famatinite-type Cu₃AsSe₄, substitutional antimony impurity at the copper site (site 2 of 2), 1 out of 12 | DFT-r2SCAN | density of states within about 0.4 eV of the Fermi energy: 0.437 states/eV per atom
tetragonal YPdBC (No. 129), neutral missing boron atom, 32-atom supercell | DFT-r2SCAN | density of states within about 0.4 eV of the Fermi energy: 0.183 states/eV per atom
tetragonal W₄Ag (No. 87), substitutional palladium impurity at the silver site, 1 out of 5 | DFT (LDA) | density of states within about 0.4 eV of the Fermi energy: 0.823 states/eV per atom
La8Ge5As (I-4), neutral La vacancy (site 1 of 2), 28-atom cell | r2SCAN+SOC | density of states within about 0.4 eV of the Fermi energy: 0.505 states/eV per atom
tetragonal Hf₄NiAl (No. 97), substitutional gallium impurity at the aluminum site, 1 out of 4 | DFT-PBEsol | density of states within about 0.4 eV of the Fermi energy: 1.099 states/eV per atom
ZrTiPd (P4/mmm) | DFT-PBEsol | density of states within about 0.4 eV of the Fermi energy: 0.787 states/eV per atom
orthorhombic HfWMo₂Si₈ (No. 65), neutral missing silicon atom (next to 4 Mo, 5 Si and 1 W), 24-atom supercell | BLYP | density of states within about 0.4 eV of the Fermi energy: 0.434 states/eV per atom
monoclinic Ca₂LaCu₄Ga₂ (No. 12), neutral missing copper atom (10-fold site), 27-atom supercell | DFT-r2SCAN | density of states within about 0.4 eV of the Fermi energy: 0.564 states/eV per atom
ScPd5Sb (P4/mmm) | DFT-PBEsol | density of states within about 0.4 eV of the Fermi energy: 0.231 states/eV per atom
trigonal SrCuTeO₆ (No. 149), neutral oxygen self-interstitial, 27-atom supercell | MVS | density of states within about 0.4 eV of the Fermi energy: 0.303 states/eV per atom | DOS spin polarization near E_F: 28.82 % | total magnetic moment per cell: 2.939 μ_B | largest single-site spin moment (m_max): 0.914 μ_B
tetragonal Y₂IrPd₃Ga₄ (No. 115) | BLYP | density of states within about 0.4 eV of the Fermi energy: 0.566 states/eV per atom
orthorhombic Pt₃Pd₁₃ (No. 38), neutral missing palladium atom (site 7 of 7), 32-atom supercell | DFT-HSE06 | density of states within about 0.4 eV of the Fermi energy: 1.144 states/eV per atom